* TaSSe, freestanding sheet, on the lattice of MoSSe: LDA DOS within ~0.2 eV of EF 0.888 states/eV per atom
* WHfSSe3 (P3m1): r2SCAN+D3(BJ) DOS within ~0.2 eV of EF 0.203 states/eV per atom
* PtNiTe2 (R3m), +2.25% biaxial strain in the (0001) plane: PBE+D3(BJ) DOS within ~0.2 eV of EF 0.539 states/eV per atom, average electron speed at the Fermi level 6.754 10⁵ m/s, ΔE vs. the undeformed cell 10.30 meV/atom, average in-plane normal stress (+ tensile, − compressive) 3.593 GPa
* AgCdInSb2 (Cmc21), +2% biaxial strain in the (001) plane: PBE+SOC DOS within ~0.2 eV of EF 0.379 states/eV per atom
* AgCoCuBi (P3m1): WC DOS within ~0.2 eV of EF 0.808 states/eV per atom, average electron speed at the Fermi level 2.477 10⁵ m/s, spin polarisation in the vicinity of the Fermi level -35.97 %, maximum local spin moment 0.959 μB
* LiAc4HgGe2 (R-3m): PBEsol DOS within ~0.2 eV of EF 0.913 states/eV per atom
* bcc iron: PW91 DOS within ~0.2 eV of EF 0.965 states/eV per atom, average electron speed at the Fermi level 3.990 10⁵ m/s, spin polarisation in the vicinity of the Fermi level 46.71 %, maximum local spin moment 2.221 μB; vs experimental value: ordered moment 2.175 μB (α, for Fe, 300 K, spin moment)
* SnSi3C2Ge2 (P3m1): PBE DOS within ~0.2 eV of EF 0.183 states/eV per atom
* CdIn2SnO6 (P-6m2): PBE DOS within ~0.2 eV of EF 0.101 states/eV per atom
* Fe4C (Pm-3m), on the lattice of V4C: PBE DOS within ~0.2 eV of EF 1.033 states/eV per atom, spin polarisation in the vicinity of the Fermi level -57.57 %, maximum local spin moment 3.082 μB
* SnGe2Pb2 (R3m): PBE DOS within ~0.2 eV of EF 0.236 states/eV per atom
* HfSi3C2Ge2 (P3m1), at 4 GPa: PBE DOS within ~0.2 eV of EF 0.261 states/eV per atom